Calculated properties

| compound | case | functional | remark | result |
|---|---|---|---|---|
| amorphous In-Ga-Zn-O (In:Ga:Zn = 1:1:2) | O atom (bonded to 2 In and 3 Zn; to 2 In and 2 Zn without the defect; 3.31 Å from the defect) at interstitial H (charge +1; as a hydroxyl; nearest metals Zn at 2.2 Å, Zn at 2.4 Å, Zn at 2.5 Å, Ga at 2.5 Å and In at 2.7 Å) | DFT-r2SCAN | such values missed their lab check; a learned potential made the glass | quadrupole coupling C_Q of ¹⁷O 1.82 MHz; field-gradient asymmetry η 0.76 |
| Ga<sub>2</sub>O<sub>3</sub> (amorphous) | O atom (bonded to 3 Ga at 1.85 to 2.16 Å), pristine, quenched model 1 | DFT-r2SCAN | such values missed their lab check; a learned potential made the glass | quadrupole coupling C_Q of ¹⁷O -4.75 MHz; field-gradient asymmetry η 0.54 |
| a-InGaZnO<sub>4</sub> at a low density of 5.53 g/cm³ | O atom (bonded to 2 In and 2 Zn; 3.35 Å from the defect) at an O vacancy holding one H (charge +1; as H on metal; the missing O was bonded to 3 In and 1 Ga; nearest metals Ga at 1.9 Å, In at 2.2 Å, In at 2.4 Å, In at 2.6 Å and Zn at 3.3 Å) | DFT-r2SCAN | such values missed their lab check; a learned potential made the glass; includes a lasting rearrangement of the glass | quadrupole coupling C_Q of ¹⁷O -2.70 MHz; field-gradient asymmetry η 0.86 |
| amorphous In-Ga-Zn-O (In:Ga:Zn = 1:1:4) | O atom (bonded to 4 Zn at 1.92 to 2.06 Å), pristine, quenched model 3 | LAK on r2SCAN geometries | such values missed their lab check; a learned potential made the glass; the sign means little, as η is near 1 | quadrupole coupling C_Q of ¹⁷O -2.50 MHz |